DFT (r2SCAN) run on Pt3 Sc4 (P4/mmm) finished: E_f = -1.11 eV atom⁻¹
r2SCAN, harmonic run on Ag6 Au5 K3 Pd4 (P6/mmm), at: L finished: lowest Γ-point optical phonon frequency (r2SCAN, negative if imaginary) = 34 cm-1, highest optical phonon frequency at the Gamma point calculated with r2SCAN without LO/TO splitting = 211 cm-1, r2SCAN minimum phonon frequency ω_min over cell-doubling modes (< 0 if imaginary) = -19 cm-1, max. imag. phonon freq. (r2SCAN, listed as negative, 0 if none) = -19 cm-1, maximum phonon frequency (r2SCAN) = 214 cm-1, ω_min(L) from r2SCAN (negative if imaginary) = -19 cm-1
rev-vdW-DF2 run on As1 Hf2 S2 (R-3m) finished: E_f = -1.35 eV atom⁻¹
r2SCAN+rVV10 run on Cl4 Np1 (I41/amd) finished: theoretical E_g^dir = 1.11 eV
DFT (r2SCAN) run on CsAl(SeO4)2 (P-3) finished: net spin moment = 0.00 Bohr magnetons per atom
DFT (r2SCAN) run on KSrSb2O6 (Fm-3m) finished: E_f = -1.96 eV atom⁻¹
DFT (r2SCAN) run on GeIBr (Pnma) finished: net spin moment = 0.00 Bohr magnetons per atom
DFT (r2SCAN) run on LiVO3 (R-3c) finished: net spin moment = 0.00 Bohr magnetons per atom
DFT (r2SCAN) run on Li2 Si1 Te4 Zn1 (I-42m) finished: ε_∞ = 6.53
at 0 K, r2SCAN run on tetragonal AgGaS2 finished: max. clamped EO coefficient r_ij = 3.40 pm/V, maximum n³r (clamped) = 53.2 pm/V, best-direction ratio of clamped n³r to the dielectric constant along the field = 5.89 pm/V
DFT (r2SCAN) run on double perovskite Ba2LuSbO6 finished: optical dielectric constant calculated with r2SCAN = 4.01
the Bethe-Salpeter equation (on r2SCAN's bands) run on Mo1 O6 Sb2 (Fmm2) finished: BSE-calculated electron–hole binding energy of the lowest-lying spin-singlet exciton = 0.382 eV
r2SCAN+rVV10 run on In1 K2 Nb1 S4 (I-42m) finished: E_f = -1.17 eV atom⁻¹
DFT (r2SCAN) run on Ag3 Sr7 (P63mc) finished: E_f = -0.17 eV atom⁻¹
the Bethe-Salpeter equation (on r2SCAN's bands, from G0W0's gap) run on Cl4 Ga1 Li1 (P21/c), gap: G0W0 finished: theoretical E_opt (lowest bright exciton, QP gap from G0W0) = 6.34 eV
r2SCAN+rVV10 run on Bi2Sn2Te5 (P-3m1) finished: hole effective mass in the heaviest direction = 0.73 m_0, splitting between the top two valence bands at the VBM = 0.53 eV, minimum energy separation to the next conduction band for states near the CBM = 0.12 eV, minimum splitting between the top two valence bands near the VBM = 0.29 eV
DFT (r2SCAN) run on beta-B2O3 finished: hole effective mass in the heaviest direction = 5.10 m_0, splitting between the top two valence bands at the VBM = 0.26 eV, minimum energy separation to the next conduction band for states near the CBM = 0.65 eV, minimum splitting between the top two valence bands near the VBM = 0.00 eV, absolute CBM offset between spin channels = 0.00 eV, energy separation between the VBM and the opposite-spin valence band edge = 0.00 eV
hybrid DFT (HSE06) run on Ca1 N2 Zn2 (P-3m1) finished: net spin moment = 0.00 Bohr magnetons per atom
DFT (r2SCAN) run on As2 Na1 O7 Sc1 (C2) finished: volume = 13.1 Å³/atom
r2SCAN+rVV10 run on As5 Ge2 La7 (Cmmm) finished: volume = 28.9 Å³/atom
r2SCAN+rVV10 run on Ag2FeGaTe4 (P-4m2) finished: largest site-resolved magnetic moment = 3.42 Bohr magnetons, saturation magnetisation μ_0M_s = 0.00 T, FM stabilisation energy against the most favourable competing order = -314.5 meV per magnetic atom
r2SCAN+rVV10 run on NiAs-type RhTe finished: net spin moment = 0.00 Bohr magnetons per atom
DFT (r2SCAN) run on CaCu2 (P6/mmm) finished: E_f = -0.07 eV atom⁻¹
r2SCAN+rVV10 run on ordered HfGe0.5Si0.5Te (P-4m2) finished: E_f = -0.79 eV atom⁻¹